At the DFT (r2SCAN) level, VAu6Zn (P4/mmm) shows a formation energy of -0.07 eV per atom.

At the DFT (r2SCAN) level, Ca3Ge4 (P63/m) shows a formation energy of -0.66 eV per atom.

According to r2SCAN+rVV10, Sr2BiGeSe5 (Cmc21) has a formation energy of -1.25 eV per atom.

At the r2SCAN+U level, RbMgPuBr6 (P-31c) shows a formation energy of -1.90 eV per atom.